With HSE06, we obtain for interstitial Au in monoclinic HfO2 [P21/c] (net spin 1 μB at charge 0 and 0 μB at charge -1) (remark: one charge is never the lowest (negative U); such energies were too low in their lab check) an E$_{em}$ for electron capture at q = 0 (vertical, if radiative) of 0.95 eV and a vertical photoionization energy for electron emission from charge state -1 of 3.76 eV.